Calculated properties

Crystal  Space group  Case  Functional  Remark  Result
IGZO  R3m, no. 160  $\mathrm{Zr_{Ga}}$, ordered structure, +1 charge state, defect concentration 1×10²⁰ cm⁻³, electron-phonon scattering neglected  PBEsol (partly with r²SCAN force constants) + T-matrix and Boltzmann transport  the same calculation in r2SCAN missed its lab check on dopants that give free carriers; the real, disordered material conducts heat much less well  average mass-only phonon-defect scattering rate at 0.5 THz 0.00059 ns⁻¹; average mass-only phonon-defect scattering rate at 1 THz 0.0095 ns⁻¹; average mass-only phonon-defect scattering rate at 1.5 THz 0.053 ns⁻¹; average mass-only phonon-defect scattering rate at 2 THz 0.17 ns⁻¹; average mass-only phonon-defect scattering rate at 3 THz 0.45 ns⁻¹; average mass-only phonon-defect scattering rate at 4 THz 4.6 ns⁻¹
Zn* on Ni(111)  -  -  optB88-vdW//rev-vdW-DF2  the same calculation in rev-vdW-DF2 missed its lab check  E$_{ads}$ (negative if bound) -1.49 eV; E$_{form}$ relative to bulk Zn -0.43 eV
wurtzite GaN with Zn on 8.33% of the cation sites and Nb on 4.17% of the cation sites  -  stress-free, one quasi-random Ga42Zn4Nb2N48 cell  DFT-LDA  not checked against measurements  longitudinal wave velocity along the c axis at constant electric displacement 7.80 km s⁻¹
initially bare wurtzite ZnO(10-10), after adsorbing 8.9 HF per nm²  -  1.34 nm² cell  r²SCAN+rVV10  a rebuilt layer, which a real surface needn't reach; from a provisional projection  initial mean ICOHP of intact Zn–O backbonds, surface Zn later bonded to 2 added F -1.75 eV; avg. ICOHP (Zn–O back bonds, intact), after modification, surface Zn bound to 2 added F -2.11 eV
reaction Ru(hfac)2(CO)* → Ru(hfac)(CO)* + hfac* on Ru(0001)  -  hfac: hexafluoroacetylacetonate  optB88-vdW//rev-vdW-DF2  the same calculation in rev-vdW-DF2 missed its lab check; the saddle has no imaginary mode on a rigid slab  forward barrier E$_{a}$,fwd, referenced to the adsorbed reactant 1.00 eV
reaction Rh(acac)3* → Rh(CH3C(O)CHC(CH2)O)(acac)2* + H* on Si-terminated MnP-type RhSi(011) (axes b < a < c)  -  acac: acetylacetonate  harmonic transition-state theory on RPBE//rev-vdW-DF2  the barrier may be too low, as DFT didn't follow the whole path  log10 of the reverse reaction rate per site in s⁻¹ at unit coverages and 300 °C -9.5; log10 γ at 300 °C, γ = reaction probability per gas-surface collision -25.2
H on S's site in free-standing monolayer 1T-ZrS2  -  -  dielectric-dependent range-separated hybrid r²SCAN  -  preferred charge state when the Fermi level lies at the middle of the band gap 1 e; most positive stable charge state 1 e; smallest stable q (signed) 0.00 e
clean Si(111)-(2×2) with adatoms  -  reaction SnH4(g) → SnH3* + H* (dissociative adsorption; SnH3 goes to the Si adatom and H to the Si rest atom) at an adatom and the nearest rest atom (bare Si and bare Si), A = 1.54 nm² per surface cell  r²SCAN+rVV10  not checked against measurements  adsorption energy before reaction (negative if bound) -0.28 eV; ΔE$_{rxn}$ from the separated reactants to the product, at the most favourable site found -2.26 eV